First-principles data

1. CaRu₂As₂ in I4/mmm, No. 139, CB electrons: r2SCAN + spin-orbit coupling (remark: The undoped crystal's own electrons and holes change the coefficient by 10 μV/K or more up to 10²¹ per cm³ at 300 K, up to 10²¹ at 600 K and up to 10²¹ at 900 K, and the second set's often at heavier doping and lower temperature too. Those values hang on the overlap, and on giving electrons and holes the same relaxation time. r2SCAN can close a real gap. HSE06 gives these bands no gap) peak τ-scaled power factor σS²/τ at 300 K 0.068 ×10¹⁰ W/(m K² s), peak τ-scaled power factor σS²/τ at 600 K 0.24 ×10¹⁰ W/(m K² s), peak τ-scaled power factor σS²/τ at 900 K 0.42 ×10¹⁰ W/(m K² s)
2. MgSnTeO6 in P321, holes: r2SCAN + spin-orbit coupling (remark: The holes are so heavy that they may hop rather than move in bands, which the calculation assumes) S (900 K, doping 1e+18 cm⁻³) 875 uV/K, S (900 K, doping 1e+19 cm⁻³) 677 uV/K, S (900 K, doping 1e+20 cm⁻³) 478 uV/K, S (900 K, doping 1e+21 cm⁻³) 279 uV/K
3. BaGeSi₃O₉ in P6̄c2, No. 188, CB electrons: r2SCAN + spin-orbit coupling S (900 K, doping 1e+18 cm⁻³) -561 uV/K, S (900 K, doping 1e+19 cm⁻³) -364 uV/K, S (900 K, doping 1e+20 cm⁻³) -179 uV/K
4. Ba5Ru2O9Br2 in P63/mmc, at 300 K: r2SCAN κL along a in a single 100 nm grain 1.3 W/(m·K), lattice contribution to the thermal conductivity along b within one grain of size 100 nm 1.3 W/(m·K), intragranular κ_lat along the c axis (grain size 100 nm) 0.58 W/(m·K)